Calculated properties

a freestanding HfO2 membrane with (101) faces and 8 cation layers, derived from the polar oIII polymorph (Pca2_1) (bulk P along [001], H2O surface density of 5 per 36 Å² on each of the two faces) was studied in r²SCAN+rVV10 (remark: not checked against measurements), where its Bader charge averaged over H2O species bonded to 1 cation at the surface with positive bound charge equals -0.01 e.